DFT results

r²SCAN predicts that cubic hafnium dinitride (space group Pa-3, cubic) has a bulk modulus K of 249 GPa.
r²SCAN gives rhombohedral palladium monotelluride (space group R3m, rhombohedral) a bulk modulus K of 89 GPa.